a single Sn adatom on Si(100)-(2×1), with one Cl on each dimer atom | r2SCAN+rVV10 (remark: may depend on the cell and k-mesh) | distance to the nearest Cl atom (at the easiest hop's saddle) 2.65 Å | height above the clean surface's outermost atom (at the easiest hop's saddle) 1.78 Å | Bader charge (at the easiest hop's saddle) 0.70 e | magnitude of its Hirshfeld spin moment (at the easiest hop's saddle) 0.87 μB